vdW-DF-cx run on K2 Li2 S1 Se1 (P4mm, No. 99) finished: calculated band gap = 2.93 eV
HSE06+D3(BJ) run on HfZrTiS6 (Cm) finished: calculated band gap = 1.31 eV
PBEsol0 run on Al2 S3 (C2/m, No. 12) finished: calculated band gap = 3.27 eV [experiment: Al2 S3 (P61): band gap = 4.1 eV]
PBE0 run on Ca4Bi2O (I4/mmm), +6.75% shear strain between [001] and [110] finished: calculated band gap = 1.92 eV
HSE06 run on La1 Mg1 Sn1 (P4/nmm, No. 129) finished: calculated band gap = 0.00 eV
HSE06 run on ordered In₀.₂₅Ga₀.₇₅As (Pmm2, No. 25), biaxial ε_∥ = +0.5%, (010) plane finished: calculated band gap = 0.86 eV [experiment: In0.25Ga0.75As (alloy, F-43m): band gap = 1.18 eV (film, strained on GaAs, optical measurement)]
LDA run on Nb2GeC MAX phase (P63/mmc) finished: calculated band gap = 0.00 eV [experiment: band gap = 0 eV (a metal, no gap)]
GW (G₀W₀@PBE) run on Ba2AlO3Br (P4/nmm) finished: calculated band gap = 4.54 eV
HSE03 run on Ni1 Pd2 Pt1 V8 (C2/m, No. 12) finished: calculated band gap = 0.00 eV
LDA run on Mo2 Se8 Zr1 (C2/m, No. 12) finished: calculated band gap = 0.00 eV
OFR2 run on Mo1 Ta4 (R3̄m, No. 166), [112̄0] axis strained uniaxially by +1.5% finished: calculated band gap = 0.00 eV
PBEsol run on C1 Ge1 Si6 (P4̄2m, No. 111), constrained to the SnSi₆C lattice finished: calculated band gap = 0.00 eV
B1WC run on Ga1 In3 S2 Se2 (Cm, No. 8), 6 GPa finished: calculated band gap = 1.12 eV
HSE12+SOC run on MoPt2Zn (P4/mmm) finished: calculated band gap = 0.00 eV
PBE0 run on Cd3SeTe2 (I-4m2) finished: calculated band gap = 1.95 eV
HISS run on Ag1 Cu3 Pt2 (P4/mmm, No. 123) finished: calculated band gap = 0.00 eV